First-principles data

compound, symmetry, method, density of states within about 0.2 eV of the Fermi level [states/eV per atom]
CaLa2Te3 (calcium lanthanum telluride), "P-3m1, No. 164", WC, 0.506